First-principles data

Task: estimate the rev-vdW-DF2 result for gaseous C5H10Ge (SMILES C#[C][Ge]([CH3])([CH3])[CH3]) (from the crystal with space group P21, 6 formula units per primitive cell, hypothetical packing copied from the Si analogue).
Answer: electric dipole moment 0.86 D and mean r(Ge–C) 1.948 angstrom